r²SCAN+rVV10 run on InAl3AsSb3 (space group R3m) finished: theoretical HOMO-LUMO gap = 0.179 eV
PBE+D3(BJ) run on trigonal HfSe2 (space group P-3m1, #164), Sc(Hf) defect, 1-in-9 doping, with -1.5% equibiaxial strain parallel to (0001) finished: theoretical HOMO-LUMO gap = 0.000 eV
DFT-PBEsol run on monoclinic Sn2Ge3Se3Te2 (space group Cm, #8), neutral v(Ge) defect (site 1 of 3), supercell of 30 atoms finished: theoretical HOMO-LUMO gap = 0.000 eV
r²SCAN+rVV10 run on hexagonal BP (space group P63/mmc, #194) finished: theoretical HOMO-LUMO gap = 0.138 eV